1. Y$_3$ReO$_7$ (space group C222$_1$): r2SCAN field gradient Vzz (Re) -15.0 ×10²¹ V/m², field gradient's asymmetry (Re) 0.91, quadrupole coupling size (Re) 703 MHz, highest NQR line (Re) 189 MHz
2. Y$_4$NiSe$_3$ (space group Cmmm): r2SCAN mean Bader basin volume (Y) 16.2 Å³, mean Bader basin volume (Ni) 29.9 Å³, mean Bader basin volume (Se) 31.9 Å³
3. BaPdGe2 (space group R-3m): r2SCAN resistivity times mean free path along worst axis 41.0 ×10⁻¹⁶ Ω m²
4. Sr$_2$AuIn$_6$ (space group P$\bar{3}$m1): r2SCAN formation energy -0.47 eV per atom